formula	symmetry	theory	compression modulus [GPa]
Sc2AsS	R-3m	r²SCAN+rVV10	99
La₃AlSn₃	C2/m	r²SCAN	60
Ca2Mg2As3	C2/m	r²SCAN	52
TlBa₃I₇	Cmcm	r²SCAN+rVV10	19
W₉C₄	R32	r²SCAN	352
Ga₁₅WSe₄₀	P1	r²SCAN+rVV10	19
Li₅MgPb₃	P6₃/mcm	r²SCAN	31
W₁₅CrRh₄₈	Fmm2	r²SCAN	306
Sr₂SnSe₃F₂	Pnma	r²SCAN	47
PrTi₆As₇O₂₄	P1	r²SCAN	83
Mg₃Co₃(AsO₄)₄	P1̄	r²SCAN+U	118
Y₄BiTe₃	I4/mmm	PBEsol	67
Ba₂MoO₄	I4/mmm	r²SCAN	125
Ba₂Zn₃Ga₅	P4̄m2	r²SCAN+rVV10	56
Ca₃FeRhO₆	R3̄c	r²SCAN	136
PtTe	R-3m	r²SCAN+D4	65